First-principles data

amorphous InGaZnO_x (In/Ga/Zn molar ratio 2/1/3), In atom (neighbours O at 2.09, 2.12, 2.17, 2.23, 2.26 and 2.35 Å; nearest metal In at 3.21 Å), quenched structure 7, no defects | r2SCAN ΔSCF (remark: not checked against measurements; a learned potential made the glass) | In 3d core-level shift (CLS) from the mean In binding energy in the pristine film: -0.29 eV
Ti2AlC (P63/mmc, #194), vacancy-mediated Pd diffusion, Al-site substitutional–vacancy pair, vacancy also on the Al site | PBEsol on r2SCAN geometries (remark: not checked against measurements; activation energies built on it missed their lab check) | migration energy in the (001) plane: 0.91 eV | highest transition-state energy among the impurity hops, referenced to the ground-state impurity–vacancy complex: 0.23 eV
protolytic ligand substitution of Ti(CH3)Cl3(g) with CH3CH(CH3)OH(g) that produces Ti(CH3CH(CH3)O)(CH3)Cl2(g) and releases HCl(g) | ωB97X-D3(BJ) | d(Ti–O) of the new bond in the first product: 1.73 Å | Mayer bond order of the new Ti-O bond in the first product: 1.15 | Hirshfeld charge of Ti in the first product: 0.49 e | length of the newly formed H–Cl bond in the second product: 1.28 Å | Mayer's bond order for the new hydrogen-chlorine bond in the second-listed product: 0.99
an extra Ga atom in amorphous Zn2SiO4, charge +3, Fermi level at mid-gap, mean over cells' lowest sites | r2SCAN+rVV10 on r2SCAN geometries (remark: not checked against measurements; a learned potential made the glass) | heat of solution relative to bulk Ga: -1.69 eV | solution energy relative to an isolated Ga atom: -4.72 eV
MoSi2 (moly disilicide) (I4/mmm, #139), Si_{i} defect | r2SCAN meta-GGA (remark: this method missed its lab check on diffusion in compounds; a lower path may exist; may not be converged with the cell's size) | c-axis diffusion activation energy Q, E_f + E_m, stoichiometric composition at 300 °C: 7.78 eV
alpha-quartz silicon dioxide, Hf_{Si}-O_{i} associate, global-minimum configuration found for each charge state | HSE06 hybrid DFT (remark: the supercell may bias an open shell's anisotropy; not checked against measurements) | (0/-1) charge transition level above the VBM at -1.5% hydrostatic volume change: 3.540 eV | (0/-1) charge transition level above the VBM at +1.5% hydrostatic volume change: 3.522 eV | thermodynamic transition level ε(0/-1) relative to the valence band maximum under -2% biaxial strain in the (001) plane: 3.588 eV | thermodynamic transition level ε(0/-1) relative to the valence band maximum under +2% biaxial strain in the (001) plane: 3.470 eV | CTL (0/-1) from the valence band edge at -1% strain, [100] uniaxial loading, most favourable orientation: 3.526 eV | CTL (0/-1) from the valence band edge at +1% strain, [100] uniaxial loading, most favourable orientation: 3.499 eV
4H-SiC(000-1), with one H on each top C atom, etch step H(g) → H (on the site's own C), with the surface's Si-C (the named bond) parted, which frees CH4 (the first reaction of H• near the C-Si back bond of (*Si)CH3; once the site has reacted with 2 H2), 0.98 nm² cell | HSE06-D3(BJ)//r2SCAN+rVV10 (remark: not checked against measurements; on the hexagonally stacked one of this polytype's two terraces) | ΔE_ads prior to reaction (< 0 when bound): -0.04 eV | energy change on forming the product from the separated reactants: -2.69 eV
baddeleyite-type hafnium dioxide, Lu_{Hf}-Ta_{Hf} associate, global-minimum configuration found for each charge state | DD-r2SCAN (remark: the supercell may bias an open shell's anisotropy; not checked against measurements) | slope of defect formation energy vs. (001) biaxial tensile strain, charge state -1, Fermi level at VBM: -83 meV/% | strain derivative of the defect formation energy under uniaxial tension along [100], charge state -1, Fermi level at the VBM: -70 meV/%